As2Te2S in P-1 by r2SCAN+rVV10 → average on-site force constant of As 130 N/m, average on-site force constant of Te 89 N/m, average on-site force constant of S 123 N/m
aluminum monoselenide in C2/m by r2SCAN+rVV10 → average on-site force constant of Al 152 N/m, average on-site force constant of Se 127 N/m
Ga2Ni3Y in P6/mmm by DFT-r2SCAN → average on-site force constant of Y 93 N/m, average on-site force constant of Ni 131 N/m, average on-site force constant of Ga 137 N/m
buetschliite-type K2MnSe2O6 by r2SCAN+U → average on-site force constant of K 37 N/m, average on-site force constant of Mn 122 N/m, average on-site force constant of Se 588 N/m, average on-site force constant of O 211 N/m
sodium tricyanomelaminate trihydrate in P-62c by r2SCAN+rVV10 → average on-site force constant of Na 55 N/m, average on-site force constant of C 880 N/m, average on-site force constant of O 534 N/m, average on-site force constant of N 609 N/m, average on-site force constant of H 260 N/m
Li4As2O7 in P-1 by DFT-r2SCAN → average on-site force constant of Li 78 N/m, average on-site force constant of As 810 N/m, average on-site force constant of O 276 N/m
Au2BaO4 in I41/a by DFT-r2SCAN → average on-site force constant of Ba 96 N/m, average on-site force constant of Au 454 N/m, average on-site force constant of O 212 N/m
Ga7BN8 in Cm by DFT-r2SCAN → average on-site force constant of Ga 322 N/m, average on-site force constant of B 238 N/m, average on-site force constant of N 325 N/m
AlLiK2P2 in Ibam by DFT-r2SCAN → average on-site force constant of K 36 N/m, average on-site force constant of Li 42 N/m, average on-site force constant of Al 152 N/m, average on-site force constant of P 114 N/m
LiUO2(BO3) in P21/c by DFT-r2SCAN → average on-site force constant of Li 53 N/m, average on-site force constant of U 736 N/m, average on-site force constant of B 599 N/m, average on-site force constant of O 281 N/m
FeIn2TeSe3 in P1 by r2SCAN+rVV10 → average on-site force constant of Fe 107 N/m, average on-site force constant of In 130 N/m, average on-site force constant of Te 110 N/m, average on-site force constant of Se 111 N/m
SrLiBO3 in P21/c by DFT-r2SCAN → average on-site force constant of Li 75 N/m, average on-site force constant of Sr 127 N/m, average on-site force constant of B 624 N/m, average on-site force constant of O 295 N/m